First-principles data

With rMS-RPBEl, we obtain for a substitutional molybdenum impurity at the manganese site in MnAu$_{4}$Ag in No. 123 (1 in 4) (remark: not the ground state) a density of electronic states g(E) within roughly 0.4 eV on either side of the Fermi level of 0.477 states/eV per atom, a degree of spin polarisation around E$_{F}$ of -1.80 %, a net μ$_{spin}$ per cell of 13.76 Bohr magnetons and a largest on-site spin moment of 4.207 Bohr magnetons.
With PBEsol, we obtain for the (001) surface plane of HfPdAu$_{2}$ in No. 59 (5.0 Å film) a density of electronic states g(E) within roughly 0.2 eV on either side of the Fermi level of 0.474 states/eV per atom.
Calculations on a substitutional tungsten impurity at the lanthanum site in double perovskite MgLa$_{2}$GeO$_{6}$ (1 in 6) with PBEsol yield an a-axis lattice constant of 5.488 Å, a unit-cell edge length c of 13.33 Å, a ⟨d⟩ from the doped site to its 3 NNs of 2.151 Å and a relative change in volume per atom of -0.235 %.
Calculations on YScPd$_{2}$ in No. 123 with PET-MAD-S 1.6 (machine-learned potential) (remark: without LO-TO splitting) yield a maximum zone-center phonon frequency (no LO-TO splitting) of 222 1/cm.
Calculations on a substitutional chromium impurity at the titanium site in rock-salt TiC in No. 225 (1 in 16) with r2SCAN yield an a-axis lattice constant of 4.309 Å, a ⟨d⟩ from the doped site to its 6 NNs of 2.114 Å and a relative change in volume per atom of -1.285 %.
With HSE06, we obtain for the (100) surface plane of Mn$_{2}$ZrGe$_{2}$ in No. 139 (7.5 Å film) (remark: doubtful: it includes the strain energy of another functional's geometry) a specific surface energy of 1.19 J/m2.
Calculations on a neutral missing titanium atom (6-fold site) in Ti$_{4}$C$_{3}$Bi in No. 166 (32-atom cell, from the pure elements) with SevenNet-l3i5 (machine-learned potential) yield a defect formation energy of 6.83 eV.
With HSE06, we obtain for the (010) surface plane of Hf$_{5}$Ga in No. 65 (13.1 Å film) a density of electronic states g(E) within roughly 0.2 eV on either side of the Fermi level of 1.135 states/eV per atom.
Calculations on the (100) surface plane of SrCaZnAs$_{2}$ in No. 36 (8.5 Å film) with vdW-DF3-opt2 (remark: doubtful: it includes the strain energy of another functional's geometry) yield a specific surface energy of 1.03 J/m2.
Calculations on the (10$\bar{1}$1) surface plane of Co$_{2}$Sb$_{3}$ in No. 167 (7.9 Å film) with r2SCAN yield a density of electronic states g(E) within roughly 0.2 eV on either side of the Fermi level of 0.863 states/eV per atom.
Calculations on a neutral missing indium atom (site 4 of 7) in In$_{7}$GaSe$_{6}$S$_{2}$ in No. 1 (32-atom cell, from the pure elements) with r2SCAN+rVV10 yield a defect formation energy of 2.63 eV.
With r2SCAN+SOC, we obtain for Ta substituting for In in InTe in Fm-3m (1 in 16) a density of electronic states g(E) within roughly 0.4 eV on either side of the Fermi level of 0.418 states/eV per atom.
Calculations on the (010) surface plane of Sc$_{6}$IrCo$_{5}$ in No. 65 (13.1 Å film) with HSE06 yield a calculated VBM–CBM gap of 0.00 eV.
Calculations on a neutral Ga vacancy (site 3 of 5) in InGa5As3Sb3 in Pmm2 (24-atom cell) with PBEsol yield a calculated occupied-unoccupied gap of 0.000 eV.
Calculations on Ca$_{3}$Y$_{3}$P$_{3}$TeS$_{2}$ in No. 8 with HSE06 yield a K$_{0}$ of 65 GPa.
With PBEsol, we obtain for MgHfPtPd in No. 216 a calculated VBM–CBM gap of 0.00 eV.